Calculated properties

rhombohedral ScInGa₂O₆ [No. 146], at 3 GPa
functional: GGA-PBEsol
remark: doubtful
hole mass (harmonic mean over directions): 1.899 m_e